First-principles data

At the r2SCAN+rVV10 level, the (24-61) surface of SnGe6 [R-3] shows a surface formation energy of 1.2 J/m^2. According to r2SCAN+rVV10, RbTmZrSe₄ [P-1] (elements: metals) has a formation energy E_f of the most favorable swap defect between two different elements of 0.09 eV. According to DFT-r2SCAN, MoGaAl(010) [Cmcm] has a vacuum work function of 4.3 eV. At the r2SCAN+rVV10 level, ordered Hg₀.₅Cd₀.₅Te [I-42m] shows an E_form of -0.3 eV per atom. At the DFT-r2SCAN level, V_O (q = 0) in Sr₂CrWO₆ double perovskite [I4/m] shows a ΔM_tot per vacancy of 0.00 μ_B. At the DFT-r2SCAN level, Co₈Ir₁₅Zn₉ [P3m1] shows a V/N of 13 Å³ per atom. According to DFT-r2SCAN, half-Heusler MnIrSb [F-43m] (remark: the magnetic order is undecided) has a magnetization M of 1.1 μB/atom. Measurements on it find a saturation moment per atom of 1.27 μB (C1_b half-Heusler). According to DFT-r2SCAN, SmCo₂Ge₂ [I4/mmm] (remark: 4f moments left out) has a largest atom-resolved magnetic moment of 1.02 μ_B, a μ0M of 0.00 T, an abs(P(EF)) of 0.00 % and a magnetic energy difference ΔE = E_other − EFM (lowest-energy other order) of -48 meV per magnetic atom. According to the study of adsorption in HSE06+D4 (starting from r2SCAN+rVV10's structures), Sc₂HfGe₄Se₉(-111) [P-1] (slab: large) has a HSE06-D4 adsorption energy of CO of -0.75 eV. At the DFT-r2SCAN level, BeMoO₄ (beryllium molybdate) [Pm-3n] shows a V/N of 23 Å³ per atom. According to DFT-r2SCAN, K₃Bi₂(AsO₄)₃(110) [C2/c] (remark: perhaps lowered by a distortion) has a surface formation energy of 0.6 J/m^2. At the DFT-HSE06 level, Bi₂O₃ (bismuth oxide) [P4/nmm] shows a theoretical E_gap of 0.9 eV. Experiment gives Bi2O3 (phase not stated) a band gap of 2.8 eV (n-type). At the r2SCAN, against HSE06's band edges level, Li_Mg in Mg₃B₂N₄ [P2/c] shows a defect acceptor level above the valence band edge of 1.64 eV and a depth of the defect's deepest level from the nearer band edge of 1.64 eV. At the r2SCAN+U level, LiNi3W4O16 [P-1] shows a D_calc of 7.64 g/cm³, an E_compound − E_competing phases of 38 meV per atom and a D(EF) of 0.20 per eV per atom. According to r2SCAN+rVV10, Ag₁₀Te [I4/mmm] has a bulk modulus of 94 GPa. According to DFT-r2SCAN, CsIn8As7Te2 [P-4m2] has a V/N of 31 Å³ per atom. According to DFT-r2SCAN, Zr3Ni6Al2 [P-6m2] has a D_calc of 7.12 g/cm³, an E_compound − E_competing phases of 61 meV per atom, a cohesive energy per atom of 5.25 eV per atom and a D(EF) of 0.75 per eV per atom. At the DFT-r2SCAN level, LiNiVO₄ (lithium nickel vanadate) [P4₁22] shows an E_form of -2.2 eV per atom. At the DFT-r2SCAN level, ScZrN₂ [R-3m] shows a G-modulus of 174 GPa and a Young's modulus of elasticity of 419 GPa. According to r2SCAN+rVV10, the (130) surface of AsTe5 [Cmmm] has a vacuum work function of 4.8 eV. According to r2SCAN+rVV10, Cs₃In₂B₄N₄ [P3m1] has a D_calc of 3.23 g/cm³, an E_compound − E_competing phases of 50 meV per atom, a cohesive energy per atom of 4.90 eV per atom and a D(EF) of 0.26 per eV per atom. At the DFT-r2SCAN level, MnFe₂Al₂ [Cmmm] shows an E_form of -0.2 eV per atom. At the DFT-r2SCAN level, γ-Pd₂Zn₁₁ shows a V/N of 14 Å³ per atom. According to DFT-r2SCAN, GaTiO₃F [P4/m] has a D_calc of 3.98 g/cm³ and a cohesive energy per atom of 5.57 eV per atom. At the DFT-HSE06 level, SnO (tin monoxide) [P6₃mc] shows a theoretical E_gap of 1.9 eV. Measurements on SnO (P4/nmm) find a band gap of 0.7 eV (indirect, optical absorption). According to DFT-r2SCAN, Hf₉N₈Te₈ [Pmm2] has a D_calc of 8.03 g/cm³, an E_compound − E_competing phases of 64 meV per atom, a cohesive energy per atom of 5.92 eV per atom and a D(EF) of 0.18 per eV per atom. At the r2SCAN+rVV10 level, Hf₂CuSi₂PSe [P4/nmm] shows a G-modulus of 77 GPa and a Young's modulus of elasticity of 188 GPa. According to DFT-HSE06, MgZnAl₂GeTe₃ [Pmc2₁] has an E_form of -0.5 eV per atom. According to DFT-HSE06, RhSn₁₂Ge₃O₃₁F [Fmm2] has an E_form of -1.6 eV per atom. According to DFT-r2SCAN, W₄Re₄Si₁₆H [Pmm2] (NM calculation) has a theoretical E_gap of 0.0 eV. At the DFT-HSE06 level, BP (boron phosphide) [P6₃mc] shows a theoretical E_gap of 2.1 eV. Measurements on BP (zinc blende, F-43m) find a band gap of 2.0 eV. According to r2SCAN+rVV10, CdSnBi₂(001) [I-42d] has a surface formation energy of 0.5 J/m^2.